Intact adsorbed H2O on pristine Cu(100) (θ = 0.99 nm⁻²) was studied in r2SCAN on r2SCAN+rVV10 geometries, where its work function after adsorption equals 4.16 eV.

Reacted PCl3 (split into P (on N and Ta) and 3 × Cl (on Ta)) on bare cubic TaN(100), distorted (coverage 0.65 per nm²) was studied in r2SCAN on r2SCAN+rVV10 geometries (remark: the thin slab distorts; the surface is metastable, as it has a lower form; other products may be lower), where its work function after adsorption equals 4.61 eV.

Within r2SCAN on r2SCAN+rVV10 geometries, reacted AlMeCl2 (split into CH3Al (on Co) and 2 × Cl (on Co)) on pristine Co(0001) (θ = 1.19 nm⁻²) (remark: other products may be lower) is found to have a work function after adsorption of 4.61 eV.

Within r2SCAN on r2SCAN+rVV10 geometries, the adsorbed product of the step H2O → OH* + H* (H2O dissociates at a bond to H) on pristine W(110) (θ = 0.88 nm⁻²) (remark: the product may have lower forms) is found to have a work function after adsorption of 4.41 eV.

Reacted ZnEt2 (split into C2H5Zn (on Ta) and C2H5 (on Ta)) on pristine Ta(110) (θ = 0.81 nm⁻²) was studied in r2SCAN on r2SCAN+rVV10 geometries (remark: other products may be lower), where its work function after adsorption equals 4.43 eV.

Within r2SCAN on r2SCAN+rVV10 geometries, reacted SiH3(NEt2) (split into C4H11NSi (on O and Ru) and 2 × H (on Ru)) on Ru(0001)-(2×2) with 0.25 ML of O in hcp sites (θ = 0.99 nm⁻²) (remark: other products may be lower) is found to have a work function after adsorption of 4.31 eV.

Within r2SCAN on r2SCAN+rVV10 geometries, intact adsorbed AlH3(NMe3) on pristine Rh(111) (θ = 1.01 nm⁻²) (remark: partly dissociated, with a bond stretched by over 18%) is found to have a work function after adsorption of 2.62 eV.

Within r2SCAN on r2SCAN+rVV10 geometries, intact adsorbed GaCl3 on uncovered (111) face of CoSi2 with a terminal silicon–cobalt–silicon trilayer (θ = 0.91 nm⁻²) (remark: partly dissociated, with a bond stretched by over 18%; at best metastable, as a reacted form is lower) is found to have a work function after adsorption of 5.47 eV.

Reacted MoOCl4 (split into Cl3MoO (on Ir and O) and Cl (on Ir)) on Ir(111) slab with a p(2×2) array of O adatoms in threefold fcc positions (¼ monolayer) (θ = 0.98 nm⁻²) was studied in r2SCAN on r2SCAN+rVV10 geometries (remark: other products may be lower), where its work function after adsorption equals 5.69 eV.

Reacted SiMe3(NHSiMe3) (split into C6H12NSi2 (on Ti) and 7 × H (on Ti)) on pristine Ti(0001) (θ = 0.84 nm⁻²) was studied in r2SCAN on r2SCAN+rVV10 geometries (remark: other products may be lower), where its work function after adsorption equals 3.62 eV.